formula & space group & system & functional & result \\
\hline
Ga3AlP2Sb2 & Amm2 & - & PET-OMat-S (machine-learned potential) & frequency of the lowest Γ-point optical mode (negative values denote imaginary frequencies) 45.98 1/cm; direction-averaged lattice contribution to the thermal conductivity at 300 K 17.59 W/m-K; average κ$_{L}$ at 300 K (isotopically pure) 18.01 W/m-K \\
Cs3Li2Cl5 & Imm2 & - & r²SCAN & frequency of the lowest Γ-point optical mode (negative values denote imaginary frequencies) 36.27 1/cm; average high-frequency dielectric constant 2.608; long-wavelength index of refraction (isotropic average) 1.615 \\
Ca$_{3}$Cd$_{2}$Cu$_{2}$As$_{4}$ & P$\bar{3}$m1, #164 & at the lattice parameters of Ca$_{3}$Mg$_{2}$Cu$_{2}$As$_{4}$ & r²SCAN & frequency of the lowest Γ-point optical mode (negative values denote imaginary frequencies) 50.39 1/cm \\
PtNi7 & Fm-3m & - & PET-OMat-S (machine-learned potential) & frequency of the lowest Γ-point optical mode (negative values denote imaginary frequencies) 109.5 1/cm \\